TASK on r2SCAN geometries predicts that AlAs:Sn (F-43m, N_Sn = 3.4×10²⁰ cm⁻³, 1.56% of Al sites) (non-SOC calculation, ordered array of neutral impurities, host at its undoped r2SCAN lattice constants) (remark: not checked against measurements; dopant states pin the Fermi level, so the carrier count is an estimate) has a mean energy of the majority-spin Sn s level in the conduction band (above the valence band edge) of 2.46 eV, a bottom of the majority-spin Sn s level in the conduction band (above the valence band edge) of 2.22 eV, a top of the majority-spin Sn s level in the conduction band (above the valence band edge) of 2.54 eV, a filling of the majority-spin Sn s level in the conduction band of 73 % and a share on Sn of the majority-spin Sn s level in the conduction band of 31 %.